We ran r2SCAN on the Zn-decorated (11-24)[1-100] symmetric tilt grain boundary in hcp Ru (dopant on Ru site, 3.1 dopant atoms/nm²) and found that its shortest Zn-Ru distance is 2.74 Å, its Bader charge of the Zn solute is 0.31 e and its expansion normal to the boundary, relative to the clean one is 0.02 Å.